α-platinum dioxide in P-3m1 by r²SCAN+U -> calculated density 10.46 g/cm³; vs measured: density 10.2 g/cm³
orthorhombic CuTbO3 in Pnma by r²SCAN+U -> calculated density 8.29 g/cm³, energy relative to competing phases 55 meV per atom
monoclinic Zr2Sc4SiS5 in C2/m by r2SCAN -> calculated density 4.17 g/cm³, energy relative to competing phases 111 meV per atom, cohesive energy (E_coh) 5.69 eV atom⁻¹, total DOS at the Fermi energy 0.27 per eV per atom
rhombohedral Mo6W in R-3m by r²SCAN+D4 -> calculated density 11.56 g/cm³, energy relative to competing phases 1 meV per atom, total DOS at the Fermi energy 0.53 per eV per atom
monoclinic AuCu8Ag3O6 in C2/m by r²SCAN+U -> calculated density 7.14 g/cm³, energy relative to competing phases 110 meV per atom
hexagonal Sc3Si5 in P-62m by r2SCAN -> calculated density 3.42 g/cm³, energy relative to competing phases 28 meV per atom, cohesive energy (E_coh) 5.05 eV atom⁻¹, total DOS at the Fermi energy 0.40 per eV per atom
cubic LiSb2 in Fm-3m by r²SCAN+rVV10 -> calculated density 5.81 g/cm³, energy relative to competing phases 142 meV per atom, cohesive energy (E_coh) 2.59 eV atom⁻¹, total DOS at the Fermi energy 0.37 per eV per atom
hexagonal TaBiS2 in P63/mmc by r²SCAN+rVV10 -> calculated density 8.78 g/cm³, energy relative to competing phases 22 meV per atom, cohesive energy (E_coh) 5.18 eV atom⁻¹, total DOS at the Fermi energy 0.20 per eV per atom
monoclinic CdCs2GeTe4 in C2 by r²SCAN+rVV10 -> calculated density 4.86 g/cm³, energy relative to competing phases 37 meV per atom, cohesive energy (E_coh) 2.84 eV atom⁻¹
tetragonal Ni4ZrScB4C2 in P4mm by r2SCAN -> calculated density 6.03 g/cm³, energy relative to competing phases 51 meV per atom, cohesive energy (E_coh) 6.21 eV atom⁻¹, total DOS at the Fermi energy 0.47 per eV per atom
hexagonal CdS2 in P63/mmc by r²SCAN+D4 -> calculated density 3.95 g/cm³, energy relative to competing phases 469 meV per atom
rhombohedral CaN2 (calcium diazenide) in R-3m by vdW-DF3-opt2 -> calculated density 2.59 g/cm³, energy relative to competing phases 171 meV per atom